Simulation summary

Cr$_5$BSi$_3$ (space group P6$_3$/mcm), point defect $\mathrm{Nb_{Cr}}$ (8-fold site), site fraction 1/20 by HSE12 (remark: doubtful) => net spin magnetisation per cell 31.43 μB
MgVO$_3$ (space group Cmcm), point defect $\mathrm{Ni_{V}}$, x_Ni = 25% by LDA+U (remark: doubtful: the moment doesn't fit the electron count, so bands are partly filled on this k-mesh) => net spin magnetisation per cell 4.159 μB, largest atomic spin magnetic moment 1.777 μB
MgLa$_2$GeO$_6$ (space group R$\bar{3}$), neutral point defect $\mathrm{Mg_{La}}$, periodic cell with 30 atoms by WC => net spin magnetisation per cell 1 μB, largest atomic spin magnetic moment 0.135 μB
MgZrN$_2$ (space group Pnma), point defect $\mathrm{Cu_{Mg}}$, site fraction 1/8 by PBEsol+SOC => net spin magnetisation per cell 0.998 μB, largest atomic spin magnetic moment 0.389 μB, largest orbital moment magnitude on any atom 0.005 μB
K$_2$LiCrF$_6$ (space group Fm$\bar{3}$m), point defect $\mathrm{Ba_{K}}$, site fraction 1/8 by r2SCAN => net spin magnetisation per cell 13 μB, largest atomic spin magnetic moment 3.080 μB
CuAlSTe (space group Cc), As substituting for Te, 1 in 10 by PBEsol (remark: doubtful) => net spin magnetisation per cell 0.269 μB, largest atomic spin magnetic moment 0.032 μB
PtN$_2$ (space group Pa$\bar{3}$), vanadium-on-Pt substitution, site fraction 1/8 by LDA (remark: doubtful: the moment doesn't fit the electron count, so bands are partly filled on this k-mesh) => net spin magnetisation per cell 1.265 μB, largest atomic spin magnetic moment 1.325 μB
Ni2CuAl (space group R-3m), Si substituting for Al, 25% Si by BEEF-vdW (remark: doubtful: the run may have ended in a false, metastable or unconverged electronic or spin state) => net spin magnetisation per cell 0.013 μB, largest atomic spin magnetic moment 0.283 μB
In$_4$Al$_3$P$_3$As$_4$ (space group Cm), point defect $\mathrm{Ge_{Al}}$ (site 2 of 3), site fraction 1/9 by r²SCAN+D3(BJ)-ATM (remark: doubtful) => net spin magnetisation per cell 0.333 μB, largest atomic spin magnetic moment 0.049 μB
Ga$_2$Al$_2$BN$_5$ (space group Imm2), point defect $\mathrm{Si_{N}}$ (site 1 of 5), x_Si = 10% by LDA (remark: doubtful) => net spin magnetisation per cell 0.216 μB, largest atomic spin magnetic moment 0.105 μB
NaLaSe$_2$ (space group R$\bar{3}$m), neutral point defect $\mathrm{V_{La}}$, periodic cell with 52 atoms by r²SCAN+rVV10 => net spin magnetisation per cell 3 μB, largest atomic spin magnetic moment 0.357 μB
Sn$_2$TiO$_4$ (space group P4$_2$/mbc), point defect $\mathrm{Cd_{Ti}}$, site fraction 1/4 by PBEsol (remark: doubtful) => net spin magnetisation per cell 0.329 μB, largest atomic spin magnetic moment 0.016 μB